Crystal	Space group	Theory	Remark	Result
K2CrP2S7	#12	r²SCAN+rVV10	-	electron effective mass for density of states calculations 6.5 m_0; conduction band effective density of states N_c at 300 K 4.1e+20 per cm³; E(next same-spin CB) − E(lowest CB) 0.08 eV; hole effective mass m_h* 2.4 m_0; hole DOS mass m_dh 4.9 m_0; N_v at 300 K 2.7e+20 per cm³
MoPd3Pt4 intermetallic	#139	DFT (r2SCAN)	metallic, and in good metals electrons carry most of the heat	bulk modulus divided by modulus of rigidity 2.77; P-wave velocity V_P 4.64 km/s; shear wave velocity 2.29 km/s; mean sound speed 2.57 km/s; Debye temperature (Θ_D) 310 K; κ_L,min 0.84 W/(m·K)
cesium mercury tantalum chloride (CsHgTaCl6)	#149	r²SCAN+rVV10	-	ΔE_f -1.58 eV/atom
RbCaZnCl5	C2/c	r²SCAN+rVV10 shifted to the HSE06 gap	-	direct absorption edge (α = 1 μm⁻¹) 6.29 eV; theoretical onset–gap separation (E_onset − E_gap) 0.06 eV; direct absorption edge (α = 10 μm⁻¹) 6.88 eV; linear absorption coefficient (direct transitions, 589 nm) 0.00 per μm; ideal solar cell efficiency η (thickness L = 0.5 μm, direct absorption) 0.0 %